compound, space group, system, method, remark, result, experimental value
C16 Zr₂Rh, -, -, DFT (r2SCAN), -, lowest q = 0 optical phonon frequency ν_opt (minus sign if imaginary) 82.76 1/cm, -
SnPtS4, -, sheet, PW91, -, CBM depth below vacuum 4.9 eV, -
2H-BaMnO3, P63/mmc, no spin, AM05, doubtful: it includes the strain energy of another functional's geometry, E − E_FM (FM-initialized reference) 416.8 meV per Mn atom, -
W₂Mo₂Se₇Te, "P3m1, No. 156", +3% biaxial (0001) strain at constant perpendicular cell length, HSE06@PBE, -, calculated electronic band gap 1.0 eV, -
MnTi₂ZrO₆, "R3, No. 146", -, PET-OMat-S (machine-learned potential), -, volume 12 Å³/atom, -
WMoTe₄, "Pmmn, No. 59", +1.5% axial strain along [001] at fixed cross-section, HSE06@PBE, -, calculated electronic band gap 1.1 eV, -
CaSrHfSnO6, Pmmm, -, DFT-PBE, -, heat of formation -2.7 eV atom⁻¹, -
HfSiC2, P63mc, -1.5% biaxial strain in the (0001) plane, DFT-PBEsol, -, volume 13 Å³/atom, -
Sr₂PbTiO₆, "I4/m, No. 87", -, DFT-PBE, -, electron effective mass 0.39 mₑ, -
defect chalcopyrite HgIn₂Te₄, "I4̄, No. 82", -, AM05, doubtful: it includes the strain energy of another functional's geometry, heat of formation -0.3 eV atom⁻¹, -
InGaSe₂Te, "R3m, No. 160", 2 GPa, PBE+D3(BJ), -, lattice parameter a 3.931 angstrom; unit cell dimension c 26.35 angstrom; mass density 6.640 g/cm³; mean nearest-neighbour (NN) spacing 2.703 angstrom; smallest first-neighbour distance of indium 2.672 angstrom; distance from In to its farthest first-shell neighbor 2.876 angstrom, -
SnSSe, -, "nanosheet, strained +1% along both in-plane axes", CHGNet 0.3.0 (machine-learned potential), -, strain energy 0.672 meV/atom; mean normal membrane stress (tension positive) 0.260 N/m, -
HgMgS2, P3m1, -, HSE03, -, calculated electronic band gap 1.5 eV, -
GaAlN₂, "Pm, No. 6", -, PET-OMat-S+D3(BJ) (machine-learned potential), -, volume 9 Å³/atom, -
C40 vanadium disilicide, "P6₄22, No. 181", -, DFT (r2SCAN), -, lattice parameter a 4.534 angstrom; unit cell dimension c 6.322 angstrom; mass density 4.741 g/cm³; mean nearest-neighbour (NN) spacing 2.472 angstrom; smallest first-neighbour distance of silicon 2.464 angstrom; distance from Si to its farthest first-shell neighbor 2.651 angstrom, "a = 4.573 Å (hexagonal), density 4.7 g/cm³ (hexagonal)"
delafossite AgInO2, R-3m, -2.4% biaxial strain in the (10-10) plane, PET-OMAD-S (machine-learned potential), -, strain energy 13.74 meV/atom; average in-plane stress (tensile positive) -6.446 GPa, -
InAlPAs, "Pmm2, No. 25", +1% axial strain along [001] at fixed cross-section, DFT-PBEsol, -, mean nearest-neighbour (NN) spacing 2.459 angstrom; smallest first-neighbour distance of arsenic 2.469 angstrom; distance from As to its farthest first-shell neighbor 2.609 angstrom, -
HfZr₃N₄, "P4/mmm, No. 123", +2.4% biaxial strain parallel to (001), DFT-PBE, -, DOS at the Fermi level 0.327 states/eV per atom; average in-plane stress (tensile positive) 11.91 GPa, -
GaTe (gallium telluride), -, nanosheet, DFT-PBEsol, -, CBM depth below vacuum 3.8 eV, -
Tl₃AsSe₃ (thallium arsenic selenide), "R3m, No. 160", -, DFT (r2SCAN), -, lattice parameter a 10.05 angstrom; unit cell dimension c 7.213 angstrom; mass density 7.298 g/cm³; mean nearest-neighbour (NN) spacing 2.732 angstrom, "a = 9.87, c = 7.094 Å (single crystal), density 7.7 g/cm³"
MoC (molybdenum monocarbide), "F4̄3m, No. 216", -, DFT-PBEsol, -, density of states within about 0.2 eV of the Fermi energy 0.600 states/eV per atom; average v_F 3.922 10⁵ m/s, -
CuFe7C2, P4/mmm, -0.5% biaxial strain in the (001) plane, PET-OMat-S (machine-learned potential), -, volume 11 Å³/atom, -
TiWRh2, P4/mmm, -, DFT-PBEsol, -, density of states within about 0.2 eV of the Fermi energy 0.874 states/eV per atom; average v_F 3.916 10⁵ m/s, -
ZrPtSi, F-43m, "-1.5% biaxial strain in the (001) plane, other dimensions held", DFT (LDA), without LO-TO splitting, highest-frequency Γ mode without LO–TO splitting 290 1/cm, -
MgAl2O4 spinel, Fd-3m, at 10 GPa, HSE06@PBE, -, calculated smallest valence-to-conduction band gap at the same k-point 7.575 eV, -
PtCd₂, "Fm3̄m, No. 225", -, DFT-PBE, -, mean nearest-neighbour (NN) spacing 2.799 angstrom; lattice parameter a 6.463 angstrom; mean bond length between the Cd site and its 4 nearest neighbours 2.799 angstrom, -
Sr₂HfMnO₆, "P4/mmm, No. 123", +4.5% axial strain along [100] at fixed cross-section, DFT-PBE, not the ground state, net magnetic moment μ 0.3 μ_B/atom, -
GaB₃N₃P, "Pmm2, No. 25", -, PBE+D3(BJ), -, calculated smallest valence-to-conduction band gap at the same k-point 1.533 eV, -
Ba₂CaWO₆ (barium calcium tungstate), "I4/m, No. 87", -, DFT-PBEsol, -, electron effective mass 0.81 mₑ, -
BaNi2AsP, I4mm, -, MACE-MPA-0 (machine-learned potential), -, volume 19 Å³/atom, -
Sb₇Br₃, "C2/m, No. 12", 3 GPa, PET-OMat-S (machine-learned potential), -, volume 28 Å³/atom, -
Sr₃MnTaO₇, "Aea2, No. 41", -, PBE+U, -, net magnetic moment μ 0.3 μ_B/atom, -